Simulation summary

MnCl2(10-14), reaction MnH2* → Mn vacancy + MnH2(g) at a top Mn atom (originally bonded to 5 Cl), 1.58 nm² cell
functional: r²SCAN+rVV10
remark: not checked against measurements; a state may be metastable
E_des(etch product): 2.43 eV

ScF3(100) at its fivefold site, reaction Sc(CH3COO)2* + F* → Sc vacancy + ScF(CH3COO)2(g) at a top Sc atom (originally bonded to 5 F), 1.62 nm² cell
functional: HSE06-D3(BJ)//r²SCAN+rVV10
remark: not checked against measurements; a state may be metastable; includes a rearrangement of the surface; the vacancy's form may be peculiar to r2SCAN+rVV10
E_des(etch product): 6.18 eV

CuBr(110), reaction Cu(TMEDA)* + Br* → Cu vacancy + CuBr(TMEDA)(g) (TMEDA = tetramethylethylenediamine) at a top Cu atom (originally bonded to 3 Br), 1.78 nm² cell
functional: rev-vdW-DF2//r²SCAN+rVV10
remark: not checked against measurements; the whole slab distorted, so it may not be the real surface
E_des(etch product): 1.64 eV

LaCl3(10-10), reaction La(acnac)2* + Cl* → La vacancy + LaCl(acnac)2(g) (acnac = 4-iminopent-2-en-2-olate) at a top La atom (originally bonded to 8 Cl), 1.96 nm² cell
functional: RPBE//r²SCAN+rVV10
remark: not checked against measurements
E_des(etch product): 0.98 eV

CoCl2(10-14) with one added CoCl2 unit, reaction Co(OCH3)2* → Co(OCH3)2(g) at the added Co atom (originally bonded to 4 Cl), 1.49 nm² cell
functional: r²SCAN+rVV10
remark: not checked against measurements
E_des(etch product): 2.30 eV

HfF4(100), reaction Hf(acnac)3* + F* → Hf vacancy + HfF(acnac)3(g) (acnac = 4-iminopent-2-en-2-olate) at a top Hf atom (originally bonded to 6 F), 1.52 nm² cell
functional: RPBE//r²SCAN+rVV10
remark: not checked against measurements; a state may be metastable
E_des(etch product): -1.91 eV

clean β-Ga2O3(010) surface, reaction GaCl3(CH3CN)* + 3 H* (on O) → Ga vacancy holding 3 H + GaCl3(CH3CN)(g) at a top Ga atom (originally bonded to 3 O), 1.37 nm² cell
functional: HSE06-D3(BJ)//r²SCAN+rVV10
remark: not checked against measurements; a state may be metastable; the surface is metastable, as it has a lower form
E_des(etch product): 3.15 eV

GaF3(01-12) surface at a six-coordinate site, reaction Ga(acac)3* → Ga vacancy + Ga(acac)3(g) at a top Ga atom (originally bonded to 6 F), 2.01 nm² cell
functional: RPBE//r²SCAN+rVV10
remark: not checked against measurements; a state may be metastable
E_des(etch product): -0.90 eV

bare α-Al2O3(0001), reaction AlCl3(TMEDA)* + 3 H* (on O) → Al vacancy holding 3 H + AlCl3(TMEDA)(g) (TMEDA = tetramethylethylenediamine) at a top Al atom (originally bonded to 3 O), 1.37 nm² cell
functional: RPBE//r²SCAN+rVV10
remark: not checked against measurements; a state may be metastable
E_des(etch product): 1.49 eV

fluorinated bixbyite In2O3(111), with 3.4 F per nm², reaction In(CH3COO)* + 2 F* → In vacancy + InF2(CH3COO)(g) at a top In atom (originally bonded to 3 O and 3 F), 1.78 nm² cell
functional: ωB97M-V//r²SCAN+rVV10
remark: not checked against measurements; a state may be metastable
E_des(etch product): 6.25 eV

α-AlF3 (11-20), reaction AlBr* + 2 F* → Al vacancy + AlF2Br(g) at a top Al atom (originally bonded to 5 F), 1.39 nm² cell
functional: rev-vdW-DF2//r²SCAN+rVV10
remark: not checked against measurements
E_des(etch product): 3.48 eV

fluorinated monoclinic ZrO2(-111) surface at a F coverage of 18.0 nm⁻², reaction Zr(CF3COO)4* → Zr vacancy + Zr(CF3COO)4(g) at a top Zr atom (originally bonded to 6 F; already out on the surface, 6.4 Å from its lattice site), in a rebuilt form of the surface, 1.33 nm² cell
functional: ωB97M-V//r²SCAN+rVV10
remark: not checked against measurements; crowded by its periodic images; includes a rearrangement of the surface; the surface has many rebuilt forms, and lower ones may exist; the surface is metastable, as it has a lower form
E_des(etch product): 5.04 eV

bare hexagonal La2O3(0001), reaction LaCl3(PMe3)* + 3 H* (on O) → La vacancy holding 3 H + LaCl3(PMe3)(g) at a top La atom (originally bonded to 6 O), 1.20 nm² cell
functional: rev-vdW-DF2//r²SCAN+rVV10
remark: not checked against measurements; a state may be metastable
E_des(etch product): 4.01 eV

β-ZrF4(100) surface, reaction Zr(CH3COO)* + 3 F* → Zr vacancy + ZrF3(CH3COO)(g) at a top Zr atom (originally bonded to 6 F), 1.54 nm² cell
functional: r²SCAN+rVV10
remark: not checked against measurements
E_des(etch product): 4.24 eV

BaF2(111), reaction Ba(py)* + 2 F* → Ba vacancy + BaF2(py)(g) (py = pyridine) at a top Ba atom (originally bonded to 7 F), 1.48 nm² cell
functional: rev-vdW-DF2//r²SCAN+rVV10
remark: not checked against measurements
E_des(etch product): 5.25 eV

LiF(100), reaction Li(THF)* + F* → Li vacancy + LiF(THF)(g) at a top Li atom (originally bonded to 5 F), 1.18 nm² cell
functional: r²SCAN+rVV10
remark: not checked against measurements
E_des(etch product): 3.83 eV

MgO(100) at zero adsorbate coverage, reaction Mg(SCH3)2* + 2 H* (on O) → Mg vacancy holding 2 H + Mg(SCH3)2(g) at a top Mg atom (originally bonded to 5 O), 1.41 nm² cell
functional: r²SCAN+rVV10
remark: not checked against measurements; a state may be metastable
E_des(etch product): 3.65 eV

fluorinated anatase TiO2(101), with 10.3 F per nm², reaction Ti(Me2amd)* + 3 F* → Ti vacancy + TiF3(Me2amd)(g) (Me2amd = N,N'-dimethylacetamidinate) at a top Ti atom (originally bonded to 4 O and 2 F), 1.16 nm² cell
functional: r²SCAN+rVV10
remark: not checked against measurements
E_des(etch product): 3.73 eV

Cl-terminated m-HfO2(-111) (9.2 Cl nm⁻²), reaction Hf(NH2)3* + Cl* → Hf vacancy + HfCl(NH2)3(g) at a top Hf atom (originally bonded to 4 O and 3 Cl), 1.31 nm² cell
functional: r²SCAN+rVV10
remark: not checked against measurements; includes the strain of a crowded layer; may include a rearrangement of the surface
E_des(etch product): 3.94 eV

InF3(01-12), reaction In(acnac)* + 2 F* → In vacancy + InF2(acnac)(g) (acnac = 4-iminopent-2-en-2-olate) at a top In atom (originally bonded to 6 F), 1.17 nm² cell
functional: RPBE//r²SCAN+rVV10
remark: not checked against measurements
E_des(etch product): 2.42 eV

SnF4(001), reaction Sn(CH3COO)* + 3 F* → Sn vacancy + SnF3(CH3COO)(g) at a top Sn atom (originally bonded to 6 F), 1.65 nm² cell
functional: RPBE//r²SCAN+rVV10
remark: not checked against measurements
E_des(etch product): 1.25 eV

LaF3(0001), reaction La(NH2)3* → La vacancy + La(NH2)3(g) at a top La atom (originally bonded to 9 F), 1.33 nm² cell
functional: HSE06-D3(BJ)//r²SCAN+rVV10
remark: not checked against measurements; a state may be metastable
E_des(etch product): 5.72 eV

ZnF2(110), reaction Zn(N2H4)2* + 2 F* → Zn vacancy + ZnF2(N2H4)2(g) at a top Zn atom (originally bonded to 5 F), 1.65 nm² cell
functional: rev-vdW-DF2//r²SCAN+rVV10
remark: not checked against measurements; a state may be metastable
E_des(etch product): 4.00 eV

glassy HfOF2, reaction HfH3* + F* → Hf vacancy + HfH3F(g) at a top Hf atom (originally bonded to 6 F), 1.39 nm² cell
functional: RPBE//r²SCAN+rVV10
remark: not checked against measurements; one site of one small amorphous model
E_des(etch product): 1.90 eV